{"formula": "MoFe2Sr3O9", "sg": "C2/m", "xc": "r2SCAN+U", "density [g/cm3]": 5.56, "decomposition energy (negative if stable) [meV per atom]": 1}
{"formula": "In2Ca2S5", "sg": "P-3m1", "xc": "optB86b-vdW", "density [g/cm3]": 3.47, "decomposition energy (negative if stable) [meV per atom]": 34}